Cd₂InSbO₆ (space group R3, no. 146) was studied in evGW@r2SCAN, where its computed widest band gap in the vicinity of the Fermi level equals 2.604 eV and its computed energy of the lowest unoccupied state relative to the highest occupied state equals 2.604 eV. Within PBE0, wurtzite magnesium selenide (space group P6₃mc, no. 186) is found to have a computed widest band gap in the vicinity of the Fermi level of 4.262 eV and a computed energy of the lowest unoccupied state relative to the highest occupied state of 4.262 eV. Measurements on MgSe (zincblende, F-43m) find a band gap of 4.0 eV. Within HSE12, a neutral Te monovacancy (VTe) (site 2 of 4) in a sheet of Sb₆SeTe₈ (calculated in a cell of 30 atoms) is found to have a computed widest band gap in the vicinity of the Fermi level of 1.104 eV and a computed energy of the lowest unoccupied state relative to the highest occupied state of 1.104 eV. Si substituting for B (site 2 of 2) in Ba5B4O10F2 (space group C2/c) (1 in 8) was studied in HSE12, where its computed widest band gap in the vicinity of the Fermi level equals 3.061 eV, its computed energy of the lowest unoccupied state relative to the highest occupied state equals 3.061 eV, its net spin magnetization integrated over the cell equals 1 μ_B and its maximum local spin moment equals 0.087 μ_B. A neutral Ge vacancy (site 2 of 2) in Ge4HfSnO8 (space group P2/m) (42-atom cell) was studied in DD-RSH-CAM (remark: doubtful), where its computed widest band gap in the vicinity of the Fermi level equals 1.266 eV. Within MN12-SX, neutral antisite Sb on the As sublattice (SbAs) (site 2 of 3) in GaAlAsSb (space group P1, no. 1) (calculated in a cell of 36 atoms) is found to have a computed widest band gap in the vicinity of the Fermi level of 1.167 eV and a computed energy of the lowest unoccupied state relative to the highest occupied state of 1.167 eV. Within HSE06, a Bi-on-Te substitution (BiTe) (6-fold site) in CsYZnTe₃ (space group Cmcm, no. 63) (substitution level 1/18) is found to have a computed widest band gap in the vicinity of the Fermi level of 1.507 eV and a computed energy of the lowest unoccupied state relative to the highest occupied state of 0.000 eV. A neutral Cs monovacancy (VCs) in Cs₂Hg₃I₈ (space group Cm, no. 8) (calculated in a cell of 26 atoms) was studied in PBEsol, where its computed widest band gap in the vicinity of the Fermi level equals 1.647 eV and its computed energy of the lowest unoccupied state relative to the highest occupied state equals 0.000 eV.